Within r²SCAN, the In–In complex (In_Ge–In_Ge) in diamond-cubic Ge (at the measured lattice, charge 0, atom: Ge with 3 Ge at 2.43 to 2.46 Å and 1 In at 2.54 Å, 2.5 Å from the defect) is found to have a ground-state Bader charge of Ge of -0.14 e and a change in Ge Bader charge relative to the perfect crystal of -0.14 e.

Within r²SCAN, Ge on Mo's site in MoP (space group P-6m2) is found to have a q_Bader(Ge) of 0.51 e, a μ(Ge) of 0 Bohr magnetons, a relaxation volume ΔV_rel of 7.2 Å^3, a d_min(Ge-P) of 2.53 Å and a d_min(Ge-Mo) of 3.19 Å.

A surface Ge atom (bonded to H and 3 Ge; 2.8 Å below the adsorbate-free surface's top heavy atom) beside reacted F2 (split into 2 × F (on Si)) on OH/H-terminated Si0.5Ge0.5(100) (OH on Si and H on Ge of each dimer, alternating sides along the row) (adsorbed at an areal density of 0.82/nm²) was studied in r²SCAN on r²SCAN+rVV10 geometries (remark: one random arrangement of the alloy; other products may be lower), where its ground-state Bader charge of Ge equals 0.27 e and its final-state partial charge on Ge from Bader analysis, including the charge of the core hole equals -0.02 e.

Within r²SCAN, Ge on La's site next to Ge on La's site in hexagonal La2O3 (space group P-3m1) (charge 0, atom: Ge with 4 O at 1.76 to 1.82 Å, part of the defect) is found to have a ground-state Bader charge of Ge of 2.36 e.

A Hg atom occupying a Ge lattice site in argutite (GeO2) (charge -2, atom: Ge with 6 O at 1.80 to 1.94 Å, 2.9 Å from the defect) was studied in r²SCAN, where its ground-state Bader charge of Ge equals 2.61 e and its change in Ge Bader charge relative to the perfect crystal equals 0.03 e.